compound & symmetry & functional & ratio of POP to total scattering rate for electrons in the pristine crystal at T = 900 K [%] & AMSET peak σS² along the most favourable axis divided by σS² along the least favourable axis at equal n-type doping and 900 K & peak n-type thermoelectric power factor S²σ at 900 K along the most favorable axis, from AMSET [μW/(cm K²)] & AMSET n-type conductivity at 900 K for n = 10¹⁹ cm⁻³ [S/cm] & AMSET-calculated mobility at 900 K for an electron concentration of 10¹⁹ cm⁻³ [cm²/(V s)] \\
\hline
CdGeO3 & C2/c & AMSET without the carriers' screening of phonons (r2SCAN's bands fitted to HSE06's, with spin-orbit coupling) & 99 & 1.1 & 2.7 & 19 & 12 \\
chalcopyrite magnesium silicon arsenide & I4̄2d & AMSET without the carriers' screening of phonons (r2SCAN's bands fitted to HSE06's, with spin-orbit coupling) & 93 & 1.4 & 40.1 & 84 & 52 \\
Zn₃Se₂S & Cc & AMSET without the carriers' screening of phonons (r2SCAN's bands fitted to HSE06's, with spin-orbit coupling) & 95 & 1.0 & 4.9 & 95 & 60 \\
gahnite (zinc aluminate) & - & AMSET without the carriers' screening of phonons (r2SCAN's bands fitted to HSE06's, with spin-orbit coupling) & 98 & 1.0 & 2.3 & 18 & 11 \\